Simulation summary

| Crystal | Space group | Theory | Remark | Bulk modulus [GPa] | experimental value |
|---|---|---|---|---|---|
| Al5InSbAs4P | Cm, monoclinic | GGA-PBEsol | - | 68 | - |
| Sn2SeS3 | R-3m | SevenNet-l3i5 (machine-learned potential) | - | 33 | - |
| antifluorite K2Se | - | DFT-LDA | - | 21 | - |
| Cs6Cu2SO | P-3m1 | SevenNet-l3i5 (machine-learned potential) | - | 4 | - |
| W2Mo2S7Se | P3m1, trigonal | GFN1-xTB (tight binding) | doubtful: it relaxed to a cell whose proportions differ from the given one's by over 8% | 58 | - |
| Cd2SnS3 | P2_1/m, monoclinic | PET-MAD-S 1.6 (machine-learned potential) | - | 67 | - |
| InScAl2O6 | R3 | SevenNet-l3i5 (machine-learned potential) | - | 174 | - |
| In4AsN3 | P-43m, cubic | PET-MAD-S 1.6 (machine-learned potential) | - | 106 | - |
| Zn8La4C4As3P | I4mm | MACE-MPA-0 (machine-learned potential) | - | 83 | - |
| InNbP2Br2 | Pm, monoclinic | PBE+D3(BJ) | - | 25 | - |
| Pt3Si2 | Cmcm, orthorhombic | MACE-MPA-0 (machine-learned potential) | - | 208 | - |
| ZnSnO3 | C2/m, monoclinic | GGA-PBE | - | 71 | - |
| Li2LuBiS4 | C2/m, monoclinic | PET-MAD-S 1.6 (machine-learned potential) | - | 47 | - |
| Au | - | r²SCAN+D3(BJ) | - | 167 | bulk modulus 171 GPa (isothermal) |
| InGa4Al3Sb8 | Pm, monoclinic | PET-OMat-S (machine-learned potential) | - | 44 | - |
| Al2AsSb | R3m | PET-OMAD-S (machine-learned potential) | - | 57 | - |